First-principles data

Crystal & Symmetry & Case & Functional & Remark & Result \\
\hline
AlB2-type VB₂ & - & vanadium-site La, 1 in 8 & DFT (LDA) & - & density of states within about 0.4 eV of the Fermi energy 0.483 states/eV per atom \\
Ba₃ScPb₂O₉ & P-3m1 & Pb-site Cd, 1 in 4 & DFT-HSE06 & doubtful: a missing or small moment may come from starting with too little spin, or none & energy of substitution 3.3 eV \\
(110)-oriented SrSn₂Te₃ surface & Pmc2₁ & 8.0 Å film & DFT-HSE06 & - & electron affinity (EA) 3.3 eV \\
(010)-oriented InGaSe₃ surface & Cc & 17.9 Å film & DFT-HSE06 & - & calculated E_g 2.0 eV \\
Cs₃TaS₂Se₂ & Fmm2 & - & DFT-PBEsol & - & compression modulus 16 GPa \\
(001)-oriented Pt₃Ag₂ surface & I4/mmm & 10.1 Å film & SevenNet-l3i5 (machine-learned potential) & - & surface formation energy 1.0 J/m^2 \\
Co₃Ni₄Al₇ & Pm & neutral vacant Co site (site 2 of 3), 28-atom cell, from the pure elements & DFT (LDA) & doubtful: it includes the strain energy of another functional's geometry & E_form 1.2 eV \\
Ti3Ni & - & (001) film, about 8 Å thick, with Fe for the outermost Ni & DFT-HSE06 & - & E_vac − E_F 4.2 eV \\
In₂Al₄P₅As & P3m1 & neutral vacant P site (site 5 of 5), 48-atom cell, from the pure elements & DFT (LDA) & doubtful: it includes the strain energy of another functional's geometry & E_form 2.6 eV \\
(10-11)-oriented IrCo surface & R-3m & 9.1 Å film & DFT (LDA) & doubtful: the cells may differ in a second way, such as a distortion that only some of them made, so their differences needn't come from the stated change & E_vac − E_F 5.2 eV \\
double perovskite Sr2AlTaO6 & Fm-3m & - & TM & - & calculated largest spacing between adjacent energy levels near the Fermi level 3.698 eV; calculated E_LUMO − E_HOMO 3.698 eV \\
(010)-oriented Hf₅Ga surface & Cmmm & 19.6 Å film & DFT (LDA) & - & calculated E_g 0.0 eV \\